Simulation summary

gaseous Hf(NH2)(NMe2)2, name: amidobis(dimethylamido)hafnium / ωB97X-D3(BJ) / Hirshfeld charge q(Hf): 0.52 e / amido ligand charge (Hirshfeld): -0.21 e / stockholder (Hirshfeld) charge on each dimethylamido ligand: -0.16 e / integrated spin density on the Hf atom (Hirshfeld partitioning): 0.93 / Hirshfeld Nα − Nβ for the amido ligand: 0.02 / Hirshfeld spin on each dimethylamide ligand: 0.03